Simulation summary

Within r2SCAN+rVV10, a wurtzite-phase Al0.67Sc0.33N(0001) layer between two aluminum (111) contacts held at the same potential (8 cation planes thick, ordered alloy with zigzag chains of the rarer cation, fcc Al strained to fit the film, abrupt single-domain model, polarized from bottom to top, with one N vacancy in the layer of cation plane 3 from the bottom, one per 55 Å², neutral cell) (remark: not checked against measurements; an electrode reconstructed) is found to have a distance from the emptied site to the nearest Sc (after relaxation) of 2.07 Å and a distance from the emptied site to the nearest Al (after relaxation) of 1.90 Å.